r²SCAN+SOC predicts that the (001) surface of Ba3Sr in Cmcm (10.3 Å film) has a work function of 2.4 eV. r²SCAN+rVV10+SOC predicts that an ordered Hf$_{0.5}$Zr$_{1.5}$Au(110) slab in #99 (d$_{slab}$ = 4.6 Å) has a work function of 4.1 eV.